DFT results

| compound | space group | case | method | remark | ionization potential [eV] |
|---|---|---|---|---|---|
| NbGaF6 | Fm-3m | (001) surface, 13.4 Å film | HSE06 | - | 7.91 |
| protactinium tetrachloride | I41/amd | (001) face, 5.6 Å film | HSE06 | - | 5.85 |
| Ga5PSb4 | Imm2 | (100) surface, 6.3 Å film | HLE17 | - | 5.87 |
| AcPtI | - | neutral vacant Pt site in a sheet, 24-atom cell | PBEsol | - | 4.30 |
| Pb3Sn2Se2Te3 | R3m | (11-20) face, 8.8 Å film | r2SCAN | - | 4.64 |
| MgHg2Zn2Se5 | I-4m2 | (100) face, 6.2 Å film | MS-B86bl | - | 5.31 |
| TlGeF2Br | P21/m | sheet, 2 layers | HISS+SOC | - | 6.65 |
| barium zincate | Pna21 | (010) face, 3.7 Å film | HSE12 | - | 4.70 |
| WMoSSe3 | Pm | sheet, 2 layers | HSE06@PBE | doubtful | 5.56 |
| CsNa2TaS4 | I-42m | (100) face, 10.8 Å film | PBEsol | - | 5.88 |
| TeSe2 | R-3m | sheet, 1 layer | HSE06+D3 | - | 5.87 |
| B5P2AsSb2 | Imm2 | (010) face, 6.8 Å film | PBEsol | - | 4.86 |
| NaCaCoH6 | F-43m | (110) face, 7.3 Å film | PBEsol | - | 4.61 |
| Al2BPAs2 | P3m1 | (11-20) surface, 3.7 Å film | r2SCAN | - | 5.21 |
| monoclinic HfO2 | P21/c | (100) surface, 10.0 Å film | PBEsol | - | 7.28 |
| MgZrO3 | R-3 | (0001) surface, 9.4 Å film | PBEsol | - | 5.68 |
| ordered In0.5Al0.5Se | P-1 | (010) face, 15.1 Å film | HSE06 | - | 5.33 |
| magnesium metasilicate post-perovskite | - | (110) face, 5.2 Å film | r2SCAN | - | 7.05 |
| Ag2HgGeS2Se2 | Fmm2 | (110) surface, 8.6 Å film | optPBE-vdW | - | 5.89 |
| strontium zinc oxide | Pna21 | (100) face, 9.4 Å film | HSE06 | - | 4.45 |
| KScSe2 | P-3m1 | (11-20) face, 13.7 Å film | LDA | - | 4.52 |
| Y2CF2 | - | (11-20) film, about 7 Å thick (on the ordered crystal's own axes), with Sc for the outermost Y | r2SCAN | - | 3.99 |
| phosphorus | P-3m1 | sheet, 2 layers | r2SCAN+D3(BJ) | - | 5.87 |
| ZnPSeS2 | - | neutral Se-on-S antisite in a sheet, 30-atom cell | HSE06 | - | 6.39 |
| Ga3AlPSb3 | P3m1 | (11-20) surface, 10.5 Å film | r2SCAN+SOC | - | 4.86 |
| BaSr2CrF8 | P-1 | (110) face, 3.5 Å film | HISS | - | 7.23 |
| Mg2SnSiAs4 | I-4 | (100) face, 6.0 Å film | HSE06 | - | 5.31 |
| K2MgSnTe4 | I-42m | (100) face, 17.1 Å film | PBEsol | - | 5.47 |
| SnSSe | C2/c | sheet, 2 layers | r2SCAN+rVV10 | - | 6.62 |
| FrRb4H5 | Immm | (100) face, 8.5 Å film | r2SCAN | - | 3.23 |
| orthorhombic beryllium silicon nitride | - | (100) face, 7.5 Å film | HSE06 | - | 6.48 |
| GeBi2Se4 | R-3m | sheet, 1 layer | r2SCAN | - | 5.85 |